First-principles data

Task: estimate the HSE06 result for the complex formed by a F-on-O substitution and a Mg-on-Al substitution in alpha-aluminum oxide (space group R-3c) (charge +1, spin 1/2, about C1 symmetry, nucleus: Al with 6 O at 1.82 to 2.08 Å, 2.08 Å from the atom with the most spin) (remark: HSE06, which gave the structure, may spread the hole too far).
Answer: quadrupole coupling eQVzz/h of ²⁷Al 4.00 MHz, field-gradient asymmetry η 0.68, net spin on the atom (in its Voronoi cell) -0.005 electrons, net s spin on the atom (in its PAW sphere) -0.001 electrons, net p spin on the atom (in its PAW sphere) -0.002 electrons and net d spin on the atom (in its PAW sphere) -0.001 electrons